- GaMe3 adsorbed on bare NiSi(010), in the setting Pnma, whose b is the shortest axis, intact molecule, surface coverage 0.89 nm^-2: r2SCAN+rVV10 (remark: the thin slab distorts; the surface is metastable, as it has a lower form; at best metastable, as a reacted form is lower in r2SCAN+rVV10) Bader net charge on the adsorbed molecule or its fragments -0.09 e, Φ(with adsorbate) − Φ(without adsorbate) -0.29 eV
- hexafluoroacetylacetone (enol) adsorbed on bare bixbyite Y2O3(111), intact molecule, surface coverage 0.52 nm^-2: r2SCAN+rVV10 (remark: at best metastable, as a reacted form is lower in r2SCAN+rVV10) Bader net charge on the adsorbed molecule or its fragments -0.40 e, adsorption-induced vacuum level shift 0.03 eV
- Ir(cyclo[CCHCHCHCH])(cod) adsorbed on Ir(211), cod: 1,5-cyclooctadiene: rev-vdW-DF2 (remark: some starts fell apart, so it may be short-lived) net adsorbate charge (Bader partitioning of the electron density) -0.17 e, Δφ on adsorption at 1.82 nm² per adsorbate -0.91 eV, highest harmonic wavenumber of the adsorbate 3105 cm⁻¹
- CoO(iPr-amd) adsorbed on Co(0001), iPr-amd: N,N'-diisopropylacetamidinate: rev-vdW-DF2 net adsorbate charge (Bader partitioning of the electron density) -0.95 e, Δφ on adsorption at 1.33 nm² per adsorbate -1.42 eV, highest harmonic wavenumber of the adsorbate 3059 cm⁻¹
- BMe3 adsorbed on fluorinated α-Al2O3(0001), with 15.3 bridging F per nm², intact molecule, surface coverage 0.73 nm^-2: r2SCAN+rVV10 Bader net charge on the adsorbed molecule or its fragments 0.02 e, adsorption-induced vacuum level shift -0.02 eV
- W(CO)₆/Si(100) adsorption system, bare p(2×2) substrate with buckled dimers, intact molecule, surface coverage 0.85 nm^-2: r2SCAN+rVV10 (remark: at best metastable, as a reacted form is lower in r2SCAN+rVV10) Bader net charge on the adsorbed molecule or its fragments -1.58 e, adsorption-induced vacuum level shift -0.16 eV
- TiH(CH3)Cl2 adsorbed on Al-terminated γ-TiAl(110): rev-vdW-DF2 net adsorbate charge (Bader partitioning of the electron density) -1.71 e, Δφ on adsorption at 1.37 nm² per adsorbate 0.15 eV, highest harmonic wavenumber of the adsorbate 3015 cm⁻¹
- C2 adsorbed on Si-terminated NbSi2(10-12): rev-vdW-DF2 net adsorbate charge (Bader partitioning of the electron density) -2.15 e, Δφ on adsorption at 1.53 nm² per adsorbate -0.06 eV, highest harmonic wavenumber of the adsorbate 1463 cm⁻¹
- CCCCC on Al/Ni-terminated NiAl(110): rev-vdW-DF2 net adsorbate charge (Bader partitioning of the electron density) -2.67 e, Δφ on adsorption at 0.94 nm² per adsorbate 0.04 eV, highest harmonic wavenumber of the adsorbate 1687 cm⁻¹
- WO adsorbed on Si-terminated tetragonal WSi2(112): rev-vdW-DF2 net adsorbate charge (Bader partitioning of the electron density) 0.14 e, Δφ on adsorption at 1.24 nm² per adsorbate 0.53 eV, highest harmonic wavenumber of the adsorbate 927 cm⁻¹
- CoCp(CO)2 adsorbed on bare TiN(100), coverage 0.86 per nm², intact: r2SCAN+rVV10 (remark: partly dissociated, with a bond stretched by over 18%) Bader net charge on the adsorbed molecule or its fragments -0.94 e, Φ(with adsorbate) − Φ(without adsorbate) 1.11 eV
- hexafluorobutadiene adsorbed on bare C54-TiSi2(001), intact molecule, surface coverage 0.64 nm^-2: r2SCAN+rVV10 (remark: the thin slab distorts; the surface is metastable, as it has a lower form; at best metastable, as a reacted form is lower in r2SCAN+rVV10) Bader net charge on the adsorbed molecule or its fragments -1.68 e, Φ(with adsorbate) − Φ(without adsorbate) 0.15 eV
- HNMe2 adsorbed on amorphous Si2N2O with 1.7 NH2, 3.4 OH and 3.4 NH per nm², intact molecule, surface coverage 0.85 nm^-2: r2SCAN+rVV10 (remark: one small patch, and a learned potential made the glass; the surface is metastable, as it has a lower form) Bader net charge on the adsorbed molecule or its fragments 0.09 e, adsorption-induced vacuum level shift -0.37 eV
- InCl₃(ads) on freestanding ML-MoS₂, intact molecule, surface coverage 0.72 nm^-2: r2SCAN+rVV10 Bader net charge on the adsorbed molecule or its fragments -0.09 e, adsorption-induced vacuum level shift 0.70 eV
- cyclo[C(CH2CH3)CH2CH2CHCH] adsorbed on Rh(111): rev-vdW-DF2 net adsorbate charge (Bader partitioning of the electron density) -0.09 e, Δφ on adsorption at 1.01 nm² per adsorbate -1.14 eV, highest harmonic wavenumber of the adsorbate 3016 cm⁻¹
- GaEt3 adsorbed on hydroxylated hexagonal La2O3(0001), with 10.0 OH per nm², intact molecule, surface coverage 0.83 nm^-2: r2SCAN+rVV10 (remark: one of several forms of this termination; the surface is metastable, as it has a lower form) Bader net charge on the adsorbed molecule or its fragments -0.13 e, adsorption-induced vacuum level shift 0.71 eV
- Rh(CH3C(O)CC(CH3)O)(acac) adsorbed on Al/Rh-terminated RhAl(110), acac: acetylacetonate: rev-vdW-DF2 net adsorbate charge (Bader partitioning of the electron density) -1.99 e, Δφ on adsorption at 1.77 nm² per adsorbate -1.10 eV, highest harmonic wavenumber of the adsorbate 3107 cm⁻¹
- SiH2N(CH3)2 adsorbed on Si-terminated ZrSi2(021) (axes c < a < b): rev-vdW-DF2 net adsorbate charge (Bader partitioning of the electron density) -0.04 e, Δφ on adsorption at 0.92 nm² per adsorbate -0.63 eV, highest harmonic wavenumber of the adsorbate 3009 cm⁻¹
- Mo((CH3)3CN)2Cl2 adsorbed on Mo(110) precovered with 6.8 N per nm², 1.75 nm² cell: rev-vdW-DF2 (remark: the surface itself rearranges; the layer rearranges into a higher form than its reference, and a lower one may exist; it may split as it lands) net adsorbate charge (Bader partitioning of the electron density) -1.40 e, change in surface work function after adsorption -0.73 eV, highest harmonic wavenumber of the adsorbate 3057 cm⁻¹
- Ni(CH3CH(CH3)NCHCNCH(CH3)CH3)(iPr-dad) adsorbed on Si-terminated NiSi2(111), iPr-dad: 1,4-diisopropyl-1,4-diazabutadiene: rev-vdW-DF2 net adsorbate charge (Bader partitioning of the electron density) -2.81 e, Δφ on adsorption at 1.54 nm² per adsorbate -1.14 eV, highest harmonic wavenumber of the adsorbate 3028 cm⁻¹
- AlHCl/Ru(0001): rev-vdW-DF2 net adsorbate charge (Bader partitioning of the electron density) 0.72 e, Δφ on adsorption at 1.02 nm² per adsorbate 0.33 eV, highest harmonic wavenumber of the adsorbate 1723 cm⁻¹
- BuOH adsorbed on α-cristobalite SiO2(101) with 2.4 OSiMe3 and 2.4 OH per nm², intact molecule, surface coverage 0.61 nm^-2: r2SCAN+rVV10 (remark: one of several forms of this termination) Bader net charge on the adsorbed molecule or its fragments 0.02 e, adsorption-induced vacuum level shift -0.04 eV
- SiH₄ on GaN(101̄0) where each outermost Ga holds one NH₂ and each outermost N holds one H, intact molecule, surface coverage 1.01 nm^-2: r2SCAN+rVV10 Bader net charge on the adsorbed molecule or its fragments -0.02 e, adsorption-induced vacuum level shift 0.11 eV
- SiFCH₃ adsorbed at the Ru/Si-terminated (110) face of CsCl-type RuSi: rev-vdW-DF2 net adsorbate charge (Bader partitioning of the electron density) 0.29 e, Δφ on adsorption at 0.97 nm² per adsorbate -0.07 eV, highest harmonic wavenumber of the adsorbate 3026 cm⁻¹
- tBuCOOH adsorbed on hydroxylated monoclinic ZrO2(-111), with 4.5 bridging OH per nm², intact molecule, surface coverage 0.75 nm^-2: r2SCAN+rVV10 (remark: at best metastable, as a reacted form is lower in r2SCAN+rVV10) Bader net charge on the adsorbed molecule or its fragments -0.03 e, adsorption-induced vacuum level shift -0.37 eV
- aniline adsorbed on a free monolayer of WS2, intact molecule, surface coverage 0.72 nm^-2: r2SCAN+rVV10 Bader net charge on the adsorbed molecule or its fragments 0.05 e, adsorption-induced vacuum level shift 0.04 eV
- ZrCl4 adsorbed on bare anatase TiO2(101), coverage 0.86 per nm², intact: r2SCAN+rVV10 Bader net charge on the adsorbed molecule or its fragments 0.06 e, adsorption-induced vacuum level shift 0.90 eV
- InEt3 adsorbed on bare amorphous InGaZnO4, intact molecule, surface coverage 0.86 nm^-2: r2SCAN+rVV10 (remark: one small patch, and a learned potential made the glass; at best metastable, as a reacted form is lower in r2SCAN+rVV10) Bader net charge on the adsorbed molecule or its fragments 0.13 e, adsorption-induced vacuum level shift -0.63 eV
- HF adsorbed on the F-precovered (14.5 nm⁻²), Si-terminated (112) surface of tetragonal MoSi₂, surface cell area 1.24 nm²: rev-vdW-DF2 (remark: the surface itself rearranges; an adsorbed state may be short-lived; the layer has a lower arrangement that the search missed; may include a further rebuilding of the surface) net adsorbate charge (Bader partitioning of the electron density) 0.01 e, change in surface work function after adsorption -0.22 eV, highest harmonic wavenumber of the adsorbate 3745 cm⁻¹
- SiI₂N(CH₃)₂ on the Si-terminated (110) surface of Mo₃Si: rev-vdW-DF2 (remark: some starts fell apart, so it may be short-lived) net adsorbate charge (Bader partitioning of the electron density) -0.28 e, Δφ on adsorption at 1.35 nm² per adsorbate -0.39 eV, highest harmonic wavenumber of the adsorbate 3014 cm⁻¹
- CH₂NHC on the Si-terminated (111) surface of CoSi₂: rev-vdW-DF2 net adsorbate charge (Bader partitioning of the electron density) -1.21 e, Δφ on adsorption at 1.12 nm² per adsorbate -0.85 eV, highest harmonic wavenumber of the adsorbate 3382 cm⁻¹
- adsorbed Ta(HCl)(NH)Cl species on the N-terminated (101̄1) facet of ε-phase TaN: rev-vdW-DF2 (remark: some starts fell apart, so it may be short-lived) net adsorbate charge (Bader partitioning of the electron density) -0.30 e, Δφ on adsorption at 1.12 nm² per adsorbate -0.29 eV, highest harmonic wavenumber of the adsorbate 3341 cm⁻¹